Simulation summary

Calculations on an O atom (bonded to 4 In; 3.62 Å from the defect) at an O vacancy (charge +2; the missing O was bonded to 3 In and 1 Ga; nearest metals In at 2.2 Å, Ga at 2.3 Å, In at 2.3 Å, In at 2.8 Å and Ga at 3.1 Å) in amorphous indium gallium oxide with an atomic In:Ga ratio of 3:1 with LAK on r2SCAN geometries (remark: such values missed their lab check; a learned potential made the glass; the sign means little, as η is near 1) yield a quadrupole coupling C_Q of ¹⁷O of -2.25 MHz.
With rev-vdW-DF2, we obtain for CHCHC(CHC)CHCH* on Co(0001) a net Bader charge on the adsorbate of -1.50 e, a work function change on adsorption (one adsorbate per 0.85 nm²) of -0.84 eV and a highest harmonic wavenumber of the adsorbate of 3034 cm-1.